Computed values

Within r2SCAN+rVV10, the nonpolar Pbcn phase of Hf0.5Zr0.5O2 with 6.25% cation-site La and 3.12% anion-site H substitution (fully relaxed, single Hf15Zr15La2O62H2 SQS) is found to have an effective coordination number (ECN) of La of 6.7, an average bond length l_av of La of 2.380 angstrom, an effective coordination number (ECN) of Hf of 5.8, an average bond length l_av of Hf of 2.084 angstrom, an effective coordination number (ECN) of Zr of 5.7 and an average bond length l_av of Zr of 2.090 angstrom.
Within r2SCAN+rVV10, perovskite-type SrHfO3 co-doped on the Sr sublattice with 1 La and 1 Na per 8 formula units (lowest-energy ordering sampled, stress-free Pm structure) (remark: not checked against measurements) is found to have an ECN of La of 7.6, a greatest distance of any La atom from its ideal site of 0.21 angstrom, a mean distance between sodium and its coordinating neighbours of 2.658 angstrom, a shortest Na bond length of 2.458 angstrom, an ECN of Na of 6.5 and a greatest distance of any Na atom from its ideal site of 0.02 angstrom.